Computed values

Calculations on RhNbSi (F-43m) with DFT (r2SCAN) yield a hole mass (harmonic mean over directions) of 0.411 m_e, a shear modulus (Hill average) of 84.06 GPa, a Young's modulus (Hill average) of 221.2 GPa, an elastic constant C11 of 282.8 GPa and an elastic constant C12 of 159.1 GPa.
Calculations on SrMgZnGa2 (I-4m2) with HISS (remark: without LO-TO splitting) yield a top optical phonon of 241 cm⁻¹.
Calculations on NbInO4 (Cmcm) with DFT (PBEsol) yield a theoretical band gap of 3.23 eV.
Calculations on Hg3Zn5S5Se3 (P3m1) with DFT (r2SCAN) yield a lowest optical phonon at the zone centre (negative if imaginary) of 10.42 cm⁻¹.